{"formula": "orthorhombic Tb2Co2Al(100) slab", "sg": "Immm", "case": "8.1 Å film", "xc": "PBEsol", "specific surface energy [J/m²]": 1.53}
{"formula": "orthorhombic ordered In0.8Ga0.2P0.6As0.4(100) slab", "sg": "Imm2", "case": "8.3 Å film", "xc": "r2SCAN", "specific surface energy [J/m²]": 0.64}
{"formula": "V4Al5", "sg": "I4/mmm", "case": "(001) surface, 3.5 Å film", "xc": "PET-OMat-S (machine-learned potential)", "specific surface energy [J/m²]": 1.78}
{"formula": "B2 ScIr(110) slab", "case": "9.0 Å film", "xc": "SCAN+rVV10", "remark": "doubtful: it includes the strain energy of another functional's geometry", "specific surface energy [J/m²]": 2.38}
{"formula": "tetragonal Sc6RuCo(100) slab", "sg": "I4/mmm", "case": "4.4 Å film", "xc": "PBEsol", "specific surface energy [J/m²]": 1.30}
{"formula": "rhombohedral YAgOSe(11-20) slab", "sg": "R-3m", "case": "3.9 Å film", "xc": "r2SCAN", "specific surface energy [J/m²]": 0.61}
{"formula": "orthorhombic ordered W0.5Mo0.5Ge0.5Si1.5(010) slab", "sg": "Cmcm", "case": "7.9 Å film", "xc": "HSE06", "remark": "doubtful: it includes the strain energy of another functional's geometry", "specific surface energy [J/m²]": 2.38}
{"formula": "Ti5IrGa2", "sg": "I4/mmm", "case": "(100) surface, 6.8 Å film", "xc": "MACE-MPA-0 (machine-learned potential)", "specific surface energy [J/m²]": 1.66}
{"formula": "tetragonal Nb2PdSi2(100) slab", "sg": "P4/mbm", "case": "12.8 Å film", "xc": "r2SCAN", "specific surface energy [J/m²]": 2.46}
{"formula": "hexagonal Sc4GaC2Bi(11-20) slab", "sg": "P-6m2", "case": "6.7 Å film", "xc": "r2SCAN", "specific surface energy [J/m²]": 1.31}
{"formula": "tetragonal Ag4Al(110) slab", "sg": "I4/m", "case": "9.0 Å film", "xc": "LDA", "remark": "doubtful: it includes the strain energy of another functional's geometry", "specific surface energy [J/m²]": 1.43}
{"formula": "cubic LaYRuCu(110) slab", "sg": "F-43m", "case": "7.3 Å film", "xc": "r2SCAN", "specific surface energy [J/m²]": 1.08}
{"formula": "tetragonal SrBe2N2(100) slab", "sg": "I4/mcm", "case": "8.4 Å film", "xc": "HSE06", "specific surface energy [J/m²]": 2.20}
{"formula": "tetragonal Nb2MoGa2(101) slab", "sg": "P4/mbm", "case": "7.8 Å film", "xc": "PBEsol", "specific surface energy [J/m²]": 2.52}
{"formula": "BaGa4", "sg": "I4/mmm", "case": "(100) surface, 11.3 Å film", "xc": "PET-MAD-S 1.6 (machine-learned potential)", "specific surface energy [J/m²]": 0.77}
{"formula": "rhombohedral MgLaSc2Pd4(11-20) slab", "sg": "R-3m", "case": "11.4 Å film", "xc": "HSE03", "remark": "doubtful: it includes the strain energy of another functional's geometry", "specific surface energy [J/m²]": 1.15}
{"formula": "tetragonal MoAl4(100) slab", "sg": "I4/m", "case": "16.4 Å film", "xc": "SevenNet-0 (machine-learned potential)", "specific surface energy [J/m²]": 1.45}
{"formula": "hexagonal RhZn2Al6(10-10) slab", "sg": "P-62m", "case": "6.1 Å film", "xc": "LDA", "remark": "doubtful: it includes the strain energy of another functional's geometry", "specific surface energy [J/m²]": 1.30}
{"formula": "orthorhombic ordered Cd0.6Zn0.4Se0.4Te0.6(100) slab", "sg": "Imm2", "case": "8.7 Å film", "xc": "HISS", "remark": "doubtful: it includes the strain energy of another functional's geometry", "specific surface energy [J/m²]": 0.26}
{"formula": "monoclinic Nb8W2Mo(100) slab", "sg": "C2/m", "case": "11.5 Å film", "xc": "r2SCAN", "remark": "doubtful: it includes the strain energy of another functional's geometry", "specific surface energy [J/m²]": 3.05}
{"formula": "trigonal La2Pt6Zn(0001) slab", "sg": "P-3m1", "case": "18.2 Å film", "xc": "BEEF-vdW", "remark": "doubtful: it includes the strain energy of another functional's geometry", "specific surface energy [J/m²]": 0.78}
{"formula": "tetragonal Sr2AgZn(110) slab", "sg": "P4/mmm", "case": "10.9 Å film", "xc": "HSE12", "remark": "doubtful: it includes the strain energy of another functional's geometry", "specific surface energy [J/m²]": 0.51}
{"formula": "tetragonal Pb4CdS5(100) slab", "sg": "I4/m", "case": "9.2 Å film", "xc": "MS-PBEl", "remark": "doubtful: it includes the strain energy of another functional's geometry", "specific surface energy [J/m²]": 0.24}
{"formula": "BaCuO2", "sg": "P3121", "case": "(10-10) surface, 6.5 Å film", "xc": "PBEsol", "specific surface energy [J/m²]": 0.67}